rev-vdW-DF2 gives HCOOH* to HCO* + OH* conversion on an acac-precovered Ir(211) surface (1.6 acac per nm²) (1.82 nm² cell, acac: acetylacetonate) (remark: not checked against measurements; the layer rearranges into a lower form than its reference; the layer has a lower arrangement that the search missed; the search may have missed a lower arrangement of the layer) a reaction energy relative to isolated adsorbed species, without coadsorbate interactions of -0.88 eV.